DFT results

| Compound | Space group | System | Theory | Remark | Substitution energy E_sub [eV] |
|---|---|---|---|---|---|
| CrRh3 | Pm-3m | Cd substituting for Rh, 1 in 24 | PBEsol | - | 1.02 |
| Hf3Zr4TiN8 | R-3m, rhombohedral | B_N (next to 3 Hf and 3 Zr), sublattice concentration 1/16 | r2SCAN | doubtful | 2.38 |
| Cu5Se2O | P21/m, monoclinic | S_Se, sublattice concentration 1/8 | PBEsol | - | -0.24 |
| YAgS2 | P212121, orthorhombic | Br_S (site 2 of 2), sublattice concentration 1/16 | HSE06 | - | 1.44 |